Simulation summary

With rev-vdW-DF2, we obtain for a single Ga-for-Ni substitution 4.2 Å under the mixed Al–Ni termination of NiAl(110) (remark: this method missed its lab check on pure metals) a substitution energy ΔE_sub (Ga source: GaH3 gas minus 3/2 H2, Ni sink: bulk ferromagnetic Ni) of 0.43 eV.